Formula, Case, Theory, Remark, Result
am-HfO2 with a surface OH concentration of 6.7 per nm², "surface O atom (bonded to 2 H and Hf; donating an H bond to O; 1.2 Å below the adsorbate-free surface's top heavy atom) beside reacted GeCl4 (split into Cl3Ge (on O) and Cl (on Hf)), at a coverage of 0.84/nm²", r2SCAN+rVV10, "one small patch, and a learned potential made the glass; other products may be lower", minimum O–H bond length 0.96 Å; maximum bond distance r_max(O–H) 1.04 Å; d_O-Hf 2.17 Å; donated H-bond length (H···O) 1.46 Å
"hydroxylated wurtzite ZnO(0001), with 5.6 bridging OH per nm²", "surface O atom (bonded to 2 H and Zn; donating 3 H bonds to O; 0.5 Å above the adsorbate-free surface's top heavy atom) beside reacted H2O2 (split into HO2 (on Zn) and H (on O)), coverage 0.92 per nm²", r2SCAN+rVV10, the slab has an unscreened polarization field; other products may be lower, minimum O–H bond length 0.97 Å; maximum bond distance r_max(O–H) 1.03 Å; d_O-Zn 2.02 Å; d_min(H···O) as H-bond donor 1.53 Å
hexagonal La2O3(0001) hydroxylated to 10.0 OH groups/nm², "surface O atom (bonded to 2 H and 2 La; donating an H bond to Cl, donating an H bond to O; 0.2 Å above the adsorbate-free surface's top heavy atom) beside intact adsorbed MoO2Cl2, at a coverage of 0.83/nm²", r2SCAN+rVV10, "one of several forms of this termination; the surface is metastable, as it has a lower form; partly dissociated, with a bond stretched by over 18%; a bond of the surface opens", minimum O–H bond length 0.98 Å; maximum bond distance r_max(O–H) 1.02 Å; minimum O–La bond length 2.56 Å; maximum bond distance r_max(O–La) 2.82 Å; donated H-bond length (H···O) 1.54 Å; donated H-bond length (H···Cl) 2.18 Å